DFT results

formula	symmetry	system	method	result
antiperovskite Sr3PbO	Pm-3m	v_O^{×}, 40 atoms/cell	DFT-PBEsol	mean outward shift of the defect site's first shell of neighbours 0.082 Å; largest shift of a host atom 0.082 Å
Si3Ge	P-4m2	-	DFT-r2SCAN	lattice constant a 3.882 Å; lattice constant c 5.490 Å
In2GaAlO6	Cm	v_O^{×} (site 1 of 6), 30 atoms/cell	mBJ	calculated widest gap near the Fermi level 2.713 eV; calculated gap between filled and empty levels 2.713 eV
GeSi7	C2/m	Li_i^{×}, 32 atoms/cell	DFT-PBE	largest shift of a host atom 0.099 Å
In2GaAl2P5	R3m	-	DFT-r2SCAN	volume 22.5 Å³/atom
Al4PBi2Sb	P3m1	v_Sb^{×}, 32 atoms/cell	SCAN	density of states within about 0.4 eV of the Fermi level 0.216 states/eV per atom
Pb2SeTe(11-20) surface	R-3m	8.8 Å thick film	DFT (LDA)	electron affinity 4.12 eV
TiSi (titanium monosilicide)	-	slab model of the (100) surface, thickness of about 10 Å, with substitution of the outermost Si by Cu	DFT-PBEsol	density of states within about 0.2 eV of the Fermi level 0.859 states/eV per atom; spin polarisation near the Fermi level 16.98 %; largest spin moment on one atom 0.334 μB